First-principles data

Crystal & Space group & Method & Result \\
\hline
triclinic hilgardite (Ca2B5O9Cl·H2O) & P1, no. 1 & r2SCAN & single-crystal elastic constant C45 -0.4 GPa; single-crystal elastic constant C46 -1.2 GPa; single-crystal elastic constant C56 2.9 GPa \\
SrIr2Zn5 & Immm, no. 71 & r2SCAN & single-crystal elastic constant C44 11.8 GPa; single-crystal elastic constant C55 20.7 GPa; single-crystal elastic constant C66 37.8 GPa \\
Sb11S18 & P1 & r²SCAN+rVV10 & single-crystal elastic constant C11 32.9 GPa; single-crystal elastic constant C12 10.8 GPa; single-crystal elastic constant C13 14.8 GPa; single-crystal elastic constant C22 35.9 GPa; single-crystal elastic constant C23 9.0 GPa; single-crystal elastic constant C33 44.6 GPa \\
SrIr2P2 & P3221, no. 154 & r2SCAN & single-crystal elastic constant C11 202 GPa; single-crystal elastic constant C12 117 GPa; single-crystal elastic constant C13 98.4 GPa; single-crystal elastic constant C33 255 GPa; single-crystal elastic constant C44 75.3 GPa; single-crystal elastic constant C14 10.0 GPa \\
CaLaNi4In2 & Pmm2, no. 25 & r2SCAN & single-crystal elastic constant C11 136 GPa; single-crystal elastic constant C12 60.6 GPa; single-crystal elastic constant C13 59.0 GPa; single-crystal elastic constant C22 138 GPa; single-crystal elastic constant C23 30.4 GPa; single-crystal elastic constant C33 124 GPa \\
BaCaNi4Ge2 & P-6m2, no. 187 & r2SCAN & single-crystal elastic constant C11 188 GPa; single-crystal elastic constant C12 74.5 GPa; single-crystal elastic constant C13 27.9 GPa; single-crystal elastic constant C33 113 GPa; single-crystal elastic constant C44 13.3 GPa \\
ZnP3O9 & Cc, no. 9 & r2SCAN & single-crystal elastic constant C44 27.1 GPa; single-crystal elastic constant C55 27.1 GPa; single-crystal elastic constant C66 39.6 GPa; single-crystal elastic constant C15 -7.4 GPa; single-crystal elastic constant C25 0.2 GPa; single-crystal elastic constant C35 -8.3 GPa \\
CeMgAg & P-62m, no. 189 & r2SCAN & single-crystal elastic constant C11 68.1 GPa; single-crystal elastic constant C12 34.3 GPa; single-crystal elastic constant C13 45.1 GPa; single-crystal elastic constant C33 61.3 GPa; single-crystal elastic constant C44 26.5 GPa \\